formula, system, method, Zn effective coordination number, average bond length of Zn [angstrom], Mg effective coordination number, average bond length of Mg [angstrom], Ga effective coordination number, average bond length of Ga [angstrom]
"layered hexagonal Zn0.67Mg0.33O, held flat, with Ga substituted on 4.17% of cation sites and 2.08% of cation sites left vacant for charge compensation", "fully relaxed, single Zn29Mg16Ga2O48 SQS", r2SCAN+rVV10, 4.6, 2.035, 4.7, 2.023, 4.4, 1.920